| formula | space group | case | method | remark | result |
|---|---|---|---|---|---|
| pristine Ru(0001) | - | band of the antisymmetric Si-C stretch of CH3 bonded to Ru and Si (one mode per cell) at the reacting site before the step Cl* + SiMe3* → SiMe3Cl (earlier: SiMe3Cl dissociates at its bond to Cl), simulation cell of 1.0 nm² | rev-vdW-DF2 | not checked against measurements | IR intensity per cell with the field normal to the surface 0.0 km/mol |
| pristine Mo(110) | - | inhibitor layer of ethanethiol (bound by EtSH → C2H5S* + ½ H2), surface cell area 1.54 nm², 0.7 molecules nm⁻² | r2SCAN+rVV10 | - | work function Φ 4.21 eV |
| slab model of the orthorhombic Pca21 HfO2 (111) surface (free-standing, 5 cation layers) | - | polar direction c, N-for-O substitution on the positive side and F-for-O on the negative side, each at 1 per 45 Å² | r2SCAN+rVV10 | not checked against measurements | Δd_1,2/d_bulk (cation layers counted from the positive-polarization face) -1.3 %; Δd_2,3/d_bulk (cation layers counted from the positive-polarization face) 0.3 %; Δd_3,4/d_bulk (cation layers counted from the positive-polarization face) 0.2 %; Δd_4,5/d_bulk (cation layers counted from the positive-polarization face) -0.4 % |
| COH_ads → CO_ads + H_ads on silicon-terminated tetragonal MoSi2(112) | - | - | rev-vdW-DF2 | - | O-H separation at the saddle point for the dissociating bond 1.36 angstrom; ν_imag of the transition state (magnitude, slab frozen) 1457 1/cm; net QTAIM charge on the adsorbate in the transition state -1.49 e; ΔE_ZPE‡ for the forward reaction -0.19 eV |
| chlorine ad-atom on a free-standing GaS sheet one layer thick | - | - | rev-vdW-DF2 | such values missed their lab check | trap level E_t − E_v (+1/0) 1.08 eV; trap depth E_c − E_t (+1/0) 1.35 eV; ε(+1/0) − E_vac -5.37 eV; trap level E_t − E_v (0/-1) 1.28 eV; trap depth E_c − E_t (0/-1) 1.15 eV; ε(0/-1) − E_vac -5.16 eV |
| amorphous InGaZnO4 | - | O atom (bonded to 1 In, 2 Ga and 1 Zn; 2.70 Å from the defect) at an O vacancy holding two H (charge 0; as two H on metals; the missing O was bonded to 1 In, 1 Ga and 1 Zn; nearest metals Ga at 1.9 Å, Zn at 2.3 Å, In at 2.5 Å, Ga at 2.8 Å and Ga at 3.1 Å) | HSE06 on r2SCAN geometries | such values missed their lab check; a learned potential made the glass; includes a lasting rearrangement of the glass | ¹⁷O quadrupole coupling C_Q (eQV_zz/h) 3.19 MHz |
| NiAl | No. 221 | platinum-for-aluminum substitution | RPBE + defect scattering theory | not checked against measurements | dρ_0/dc (c → 0) 5.80 μΩ cm per at.% |
| a 4-atom W cluster on bare TiC(100) | - | unreacted with the surface | r2SCAN+rVV10 | this method missed its lab check | energy of the heaped or upright form less the flat-lying form 3.18 eV |
| Si-I | - | hydrogen interstitial defect, q = -1, defect density 1×10²⁰ cm⁻³, RTA at 300 K, without phonon-carrier scattering | HSE06 (partly with r2SCAN force constants) + T-matrix and Boltzmann transport | the same calculation in r2SCAN missed its lab check on dopants that give free carriers; from a small supercell, whose images affect the defect strongly | vibrational frequency below which modes carry 50% of the phonon heat flux 1.9 THz; phonon mean free path at 50% cumulative thermal conductivity 1300 nm |
| N on O's site in amorphous Ga-Zn oxide (Ga:Zn = 5:1) | - | at an O site originally bonded to Ga at 1.87 Å, Ga at 1.93 Å, Ga at 1.95 Å, Fermi level at the conduction band minimum, against ½N2 and ½O2 | DFT-r2SCAN | a learned potential made the glass; not checked against measurements, and a related check on crystals missed; a single hole may be bound too weakly; one site in one model | defect formation energy, q = 0 4.62 eV |
| the gas-phase dissociative electron attachment e⁻ + SnCp(OH) → Sn(OH)⁻ + Cp | - | - | B2GP-PLYP-D3(BJ)//ωB97X-D3(BJ) | not checked against measurements | thermochemical onset at 0 K 2.03 eV |
| a-Si3N4 with an areal density of 4.3 per nm² for NH2 and 4.3 per nm² for NH | - | reaction N-H* + HfCpCl3 → N-Hf(C5H5)Cl2* + HCl (HfCpCl3 = trichloro(cyclopentadienyl)hafnium) at a full inhibitor layer of acetic acid (bound by AcOH + NH2* → C2H3O2* + NH3; 4.3 per nm²), supercell area of 1.16 nm² | HSE06-D3(BJ)//r2SCAN+rVV10 | not checked against measurements; its edge-sharing tetrahedra may be unusually reactive; one patch of a glass that a learned potential made; the slab has a lower form | E_TS − E(separated reactants) 0.81 eV; activation barrier relative to the adsorbed state 1.85 eV; change in transition-state energy on inhibition, inhibited minus uninhibited, most favourable site on each surface 1.69 eV; reaction energy between isolated reactants and isolated products 0.32 eV |
| Pd-site Pb in amorphous Pd78Cu6Si16 | - | sample mean, one value per site | DFT-r2SCAN | not checked against measurements; a learned potential made the glass; only 2 sites gave a value; sites were chosen for an easy hop of the host's atom | dopant–vacancy pair binding energy, adjacent Pd vacancy, positive if attractive 0.27 eV; E_m into a neighbouring V_Pd 0.44 eV |
| aqueous conversion of [RuF6(H2O)] (pentagonal bipyramidal, triplet) to [RuF6] (octahedral, triplet) | - | H₂O(l) used to balance the equation | ωB97M-V/SMD//B3LYP-D4 with no outer waters | not checked against measurements | standard Gibbs energy difference (products − reactants) at 25 °C 20.5 kJ mol⁻¹ |
| amorphous GaZnO_x (Ga/Zn = 2/1) | - | H atom (neighbours Ga at 1.56 Å (which has 3 O), Zn at 1.95 Å (4 O); nearest O at 2.40 and 2.62 Å) at an O vacancy holding one H (charge 0; as H on metal; the missing O was bonded to 2 Ga and 1 Zn; nearest metals Zn at 1.6 Å, Ga at 1.9 Å, Ga at 2.2 Å, Zn at 3.3 Å and Zn at 3.6 Å) | DFT-r2SCAN | a learned potential made the glass; this form is never the stable one in HSE06 | s-like net spin within the atom's PAW radius 0.002 electrons |
| amorphous SiO2 of low density | - | reaction Si-O + H2O → Si-OH + H-O of one molecule with one Si-O bond, at one 1.63 Å bond picked for a low transition state and for a low product, with the attacked Si bonded to 4 O, and the leaving O to 2 Si at an angle of 160° to the bond, at the transition state | r2SCAN+rVV10 | the glass is a bond-switching model | net charge on the attacked Si by Bader partitioning 3.25 e; partial charge (Bader) on the leaving O -1.54 e; net Bader charge on the reacting molecule's O -1.39 e; Bader effective charge of the H atom that undergoes transfer 0.65 e |